{"compound": "Mn₂Pt₆B", "space_group": "Fm-3m", "method": "r2SCAN meta-GGA", "remark": "the magnetic order is undecided", "largest atomic moment [μB]": 4.33, "magnetisation [T]": 0.86, "size of the spin polarisation at Fermi level [%]": 1, "lead of parallel spins over the best other order [meV per magnetic atom]": 1}
{"compound": "rock-salt LaO(311) slab", "method": "r2SCAN meta-GGA", "surface energy [J/m²]": 1.04}
{"compound": "YBi₃O₆", "space_group": "Ia-3", "method": "r2SCAN meta-GGA", "density [g/cm³]": 8.17, "energy above competing phases [meV/atom]": 101, "cohesive energy [eV/atom]": 4.65}
{"compound": "InWO₄F", "space_group": "C2/c", "method": "HSE06 hybrid DFT", "computed least direct gap [eV]": 5.61, "computed band gap with spin-orbit coupling [eV]": 5.52}
{"compound": "Hf3TiO2N4", "space_group": "Ibca", "system": "(111) surface", "method": "r2SCAN meta-GGA", "surface energy [J/m²]": 1.27}
{"compound": "LuGa₃(20-21) slab", "space_group": "P6₃/mmc", "method": "r2SCAN+rVV10", "work function [eV]": 4.20}
{"compound": "RbTbS2", "space_group": "R-3m", "method": "r2SCAN meta-GGA", "binding energy of a hydrogen-like donor [meV]": 96.7, "orbital radius of a hydrogen-like donor [Å]": 6.9, "static permittivity that screens a point charge": 11.2}
{"compound": "Rb3Sc3Te2Se4", "space_group": "P-3m1", "method": "r2SCAN meta-GGA", "electronic permittivity by r2SCAN": 6.37}
{"compound": "Ba₂SrH₄(CN₂)", "space_group": "P4/mbm", "method": "r2SCAN meta-GGA", "density [g/cm³]": 3.79, "energy above competing phases [meV/atom]": 34, "cohesive energy [eV/atom]": 3.98}
{"compound": "CsBe6Si9P15", "space_group": "C2/m", "method": "r2SCAN+rVV10", "density [g/cm³]": 2.67, "energy above competing phases [meV/atom]": 13, "cohesive energy [eV/atom]": 4.32}
{"compound": "La₂BiO₂", "space_group": "I4/mmm", "method": "r2SCAN+rVV10", "shear modulus [GPa]": 34, "Young's modulus [GPa]": 87}
{"compound": "Pd6SnSi2", "space_group": "P-6", "system": "(11-21) surface", "method": "RPBE", "remark": "on the PdSi side of (11−21), nearest to Pd and Si", "barrier to splitting gaseous CO2 in RPBE [eV]": 0.93, "transition-state energy for splitting CO2 in RPBE [eV]": 0.93, "energy of CO2's fragments side by side in RPBE [eV]": 0.22}